Simulation summary

r2SCAN predicts that Al-site K in α-aluminum oxide in R-3c, rhombohedral (charge -2, K relaxed off the site) has a K self-force constant along the softest principal axis of 7.4 eV/Å², an intermediate principal on-site spring constant k_mid of potassium of 23.3 eV/Å² and an on-site IFC of K (stiffest axis) of 23.3 eV/Å².
r2SCAN gives Ga-site K in zinc-blende gallium(III) arsenide (charge -2, K relaxed off the site) (remark: rough, as an atom is too loosely held to be harmonic) a K self-force constant along the softest principal axis of 2.9 eV/Å², an intermediate principal on-site spring constant k_mid of potassium of 2.9 eV/Å² and an on-site IFC of K (stiffest axis) of 8.5 eV/Å².